Simulation summary

[HSE06-D3(BJ)//r2SCAN+rVV10] bixbyite-structure In2O3(111) fluorinated to 3.4 F per nm², reaction InCl3* → In vacancy + InCl3(g) at a top In atom (originally bonded to 3 O and 3 F), lateral cell area of 1.78 nm² (remark: not checked against measurements; a state may be metastable): desorption energy (E_des) of the etch product = 5.65 eV
[HSE06 on r2SCAN geometries] non-crystalline Ga2O3, O atom (neighbours Ga at 1.86 Å (which has 4 O), Ga at 2.01 Å (4 O), Ga at 2.05 Å (5 O), Ga at 2.29 Å (4 O); 2.35 Å from the defect) at an O vacancy holding one H (charge 0; as H on metal; the missing O was bonded to 3 Ga; nearest metals Ga at 1.7 Å, Ga at 1.9 Å, Ga at 2.1 Å, Ga at 2.8 Å and Ga at 3.1 Å) (remark: a learned potential made the glass; this form is never the stable one in HSE06): integrated s spin density within the atom's PAW sphere = 0.024 electrons, np↑ − np↓ within the atomic PAW sphere = 0.077 electrons
[HSE06 at r2SCAN's lattice] diamond cubic Si [Fd-3m], interstitial C next to interstitial F, charge -1, Cs symmetry, local vibrational mode: the 2nd highest of 3 found about its light atoms (remark: further local modes may be missing): harmonic vibrational frequency (64-site supercell, single k-point) = 939 1/cm
[r2SCAN ΔSCF on r2SCAN+rVV10 geometries] bare W(110), W atom (in Cl3W; bonded to 3 Cl, and to 3 W of the surface) of reacted WCl5 (split into Cl3W (on W) and 2 × Cl (on W)), coverage 0.88 per nm² (remark: its lab check passed, but had no case like this; other products may be lower; less sure for a transition metal in a compound): tungsten 4f7/2 electron binding energy below the Fermi level after calibration against a single experimental peak = 31.43 eV, W 4f7/2 BE shift from the substrate signal = 0.04 eV, ΔBE_initial(W 4f7/2) vs. substrate peak = 0.37 eV, screening component of the substrate-referenced tungsten 4f7/2 binding-energy shift = -0.33 eV
[ωB97M-V/SMD//B3LYP-D4] the aqueous cleavage of the Ge-Ge bond of GeH(SiH3)2-GeH3 (a cluster model of SiGe) by HF2⁻, 3 further explicit waters, etchant at 1 mol/L, direct path with no adduct (remark: this method missed its lab check; ωB97M-V's barriers for Ge and SiGe are far above those from measured etch rates): contribution of the gas-phase electronic energy to Δ‡G at T = 25 °C = 94.8 kJ/mol, continuum solvation contribution to ΔG‡ at 25 °C = 25.9 kJ/mol, ΔZPVE term in ΔG‡ (25 °C) = -2.6 kJ/mol, thermal enthalpy term in the activation free energy at 25 °C = 6.7 kJ/mol, −TΔS contribution to ΔG‡ at 25 °C = 36.7 kJ/mol
[r2SCAN molecular dynamics] amorphous SiO2 with 1.4 free OH groups per nm², one impact of a neutral 25 eV Ar atom, incident along the normal, aimed at a point 0.1 Å from the middle of the widest gap between the top atoms, on a line that passes 0.78 Å from O 3.4 Å below the top and 1.48 Å from Si 3.7 Å below the top, slab at 0 K (remark: one trajectory, not a mean; a learned potential made the glass): depth of the lowest point of the Ar trajectory below the topmost target atom (negative above it) = 3.56 Å, nearest approach of the impinging particle to any hydrogen atom = 2.17 Å, nearest approach of the impinging particle to any oxygen atom = 1.76 Å, nearest approach of the impinging particle to any silicon atom = 1.90 Å
[rev-vdW-DF2//r2SCAN+rVV10] TaF5 on an amorphous Al2O3 film surface with [OH] = 7.2 nm⁻², 0.90 intact molecules per nm² (remark: not checked against measurements; one small patch, and a learned potential made the glass; counts from the monomer, though the vapour can be largely dimers; the surface is metastable, as it has a lower form; a bond of the surface opens): Ead (negative values indicate attraction to the surface) = -1.99 eV
[HSE06-D3//r2SCAN+rVV10] GaMe3 adsorbed on amorphous InGaZnO4 with 6.9 OH per nm², coverage 0.86 per nm², reacted: split into GaC2H6 (on O) and CH3 (on Ga), 1 Ga-C bond opened (remark: not checked against measurements; one small patch, and a learned potential made the glass; the surface is metastable, as it has a lower form; other products may be lower): adsorption energy of the reacted state relative to the gas-phase molecule (negative if exothermic) = -1.93 eV
[harmonic transition-state theory on optB88-vdW//rev-vdW-DF2] reaction MoF* + H* → Mo* + HF* on Si-terminated hexagonal MoSi2(10-11) (remark: the same calculation in rev-vdW-DF2 missed its lab check on barriers; the saddle is only one stage's, and another may be higher; DFT didn't follow the whole path): log10 k_fwd (s⁻¹ per site, unit coverages) at 200 °C = -8.8, log10 k_fwd (s⁻¹ per site, unit coverages) at 300 °C = -4.7, log10 k_fwd (s⁻¹ per site, unit coverages) at 400 °C = -1.8, log10(k_rev/s⁻¹) at 300 °C, per site at unit coverages = 11.9
[HSE06] an O vacancy near the interface of HfO2 on Si(001), 2.6 Å into the amorphous HfO2 from interface 2, the lower (001) face of Si against HfO2, at a site bonded to 3 Hf (remark: one site in one model): total spin magnetisation in charge state 0 = 0.00 μ_B, d(Hf–Hf), shortest across the vacancy in the 0 charge state = 3.16 Å
[LAK with a full core hole on r2SCAN geometries] a-In–Ga–Zn–O with cation ratio In:Ga:Zn = 5:1:3, O atom (neighbours Zn at 1.98 Å (which has 5 O), Zn at 2.06 Å (4 O), In at 2.13 Å (5 O), In at 2.17 Å (6 O)), quenched structure 1, no defects, broadening of 1 eV, energy axis shifted so the ZnO peak matches experiment (remark: such values missed their lab check; a learned potential made the glass): rising-edge energy at 0.25 Mb in the O K-edge absorption spectrum = 531.89 eV, normalized first moment of the O K-edge XAS spectrum over 528–548 eV = 538.24 eV, O K-edge XAS peak position (1st of 3 peaks) = 533.6 eV, energy position of oxygen K-edge XANES peak 2 of 3 = 536.8 eV, O K-edge photoabsorption peak location (no. 3 of 3) = 540.8 eV
[scalar-relativistic r2SCAN] isolated neutral Tc–Ag atom pair, μ < 0 if Ag is δ−, lowest-energy electronic solution found: μ at 0.35 Å separation = -4.60 D, μ at 0.4 Å separation = -1.89 D, μ at 0.45 Å separation = -1.60 D, μ at 0.5 Å separation = -2.53 D, μ at 0.6 Å separation = -3.35 D, μ at 0.7 Å separation = -3.33 D
[r2SCAN+rVV10] Cu(100) slab, initially bare, with O surface coverage of 23.7 atoms per square nanometre, lateral cell area of 1.01 nm² (remark: a rebuilt layer, which a real surface needn't reach; from a provisional projection; its electronic state is in doubt; r2SCAN+rVV10's magnetism here may be an artefact): initial mean ICOHP of intact Cu–Cu backbonds, surface Cu later bonded to 2 added O = -0.86 eV, back-bond strength as mean ICOHP after modification, intact Cu–Cu bonds of surface Cu bonded to 2 added O = -0.58 eV
[rev-vdW-DF2] reaction Ru(Me-amd)2(CO)* → Ru(Me-amd)2* + CO* on Ru(10-11), Me-amd: N,N'-dimethylacetamidinate: dTS(Ru-C), breaking bond = 2.80 Å, abs(ν_imag) at the TS, rigid slab = 145 1/cm, net QTAIM charge on the adsorbate in the transition state = -0.95 e, ΔZPE‡ (forward) = -0.03 eV
[RPBE//rev-vdW-DF2] cyclo-[CH2CH2CH2CH2CH] on Si-terminated Mo3Si(110) (remark: the same calculation in rev-vdW-DF2 missed its lab check): E_f (vs. CH4(g), H2(g)) = 4.81 eV
[LDA] tetragonal (P42/nmc) phase of HfO2 doped with Al on 6.25% of cation sites, with 1.56% of the O sites vacant for charge compensation, εxx = εyy = +2% referred to the polar phase's (111) plane, this phase's own lowest-energy orientation, one SQS realization, Hf30Al2O63 (remark: not checked against measurements; the tetragonal cell is distorted, and is tetragonal only on average): pseudocubic lattice parameter, shortest axis = 5.022 Å, length of the middle pseudocubic axis = 5.030 Å, largest pseudocubic lattice parameter = 5.170 Å
[optB88-vdW//rev-vdW-DF2] CH2CH* → CH2C* + H* on the Si-terminated tetragonal WSi2(112) surface (remark: the same calculation in rev-vdW-DF2 missed its lab check; the barrier may be too low, as DFT didn't follow the whole path): transition-state energy relative to the adsorbed reactant = 1.04 eV
[PBE0-D3(BJ)//ωB97X-D3(BJ)] gas-phase dissociative electron attachment e⁻ + PCl2(OEt) → PCl(OEt) + Cl⁻ (remark: not checked against measurements): thermodynamic energy threshold E_thr at 0 K = 0.02 eV
[harmonic transition-state theory on r2SCAN+rVV10//rev-vdW-DF2] surface reaction MoO2(NH3)Br(ads) → MoO2(HBr)(NH2)(ads) on Mo/N-terminated β-Mo2N(001) (remark: the same calculation in rev-vdW-DF2 missed its lab check on barriers; only an estimate, as no saddle converged): log10 kf(200 °C) in s⁻¹ = -28.8, log10 kf(300 °C) in s⁻¹ = -21.3, log10 kf(400 °C) in s⁻¹ = -16.0, log10 of the reverse rate coefficient in s⁻¹ at 300 °C = -8.9
[harmonic transition-state theory on optB88-vdW//rev-vdW-DF2] Al(CH3)2Cl(ads) → Al(CH3)2(ads) + Cl(ads) on the Rh(211) surface (remark: the same calculation in rev-vdW-DF2 missed its lab check on barriers; it probably has a faster way to split): log10 kf(200 °C) in s⁻¹ = 11.3, log10 kf(300 °C) in s⁻¹ = 11.5, log10 kf(400 °C) in s⁻¹ = 11.6, log10(k_rev/s⁻¹) at 300 °C, per site at unit coverages = 8.9, log10 of the reactive sticking probability at 300 °C = 0.0
[r2SCAN+rVV10] fluorinated monoclinic HfO2(-111), with 18.3 F per nm², ligand transfer F* + GaCl3 → Cl* + GaFCl2, which hands Cl to a top Hf atom (originally bonded to 5 F and 3 O), 1.31 nm² cell (remark: the starting site has a lower form; the surface is metastable, as it has a lower form): zero-point energy change upon adsorption prior to reaction = 0.03 eV
[LDA] tetragonal (P42/nmc) HfO2 with Sr on 6.25% of the cation sites and compensating vacancies on 3.12% of the O sites, with the dopants filling adjacent cation planes in turn, normal to the polar phase's b axis, stress-free, Hf30Sr2O62 cell (remark: not checked against measurements; the tetragonal cell is distorted, and is tetragonal only on average): tr(ε∞)/3 = 5.08
[LAK on r2SCAN geometries] a-In–Ga–Zn–O with cation ratio In:Ga:Zn = 2:1:3, O atom (bonded to 2 In and 1 Zn; to 3 In and 1 Zn without the defect; 3.13 Å from the defect) at an O vacancy (charge 0; the missing O was bonded to 2 In and 2 Zn; nearest metals Zn at 1.6 Å, In at 1.7 Å, In at 2.4 Å, Zn at 2.4 Å and Zn at 3.7 Å) (remark: such values missed their lab check; a learned potential made the glass): ¹⁷O C_Q = -4.57 MHz
[RPBE//r2SCAN+rVV10] fluorinated anatase TiO2 (101) slab with 10.3 F atoms per square nanometre, reaction Ti* + F* + SiCl4(g) → TiCl* + SiFCl3(g) at a top Ti atom (originally bonded to 4 O and 2 F), lateral cell area of 1.16 nm² (remark: not checked against measurements): reaction energy for uptake of the ligand = -0.15 eV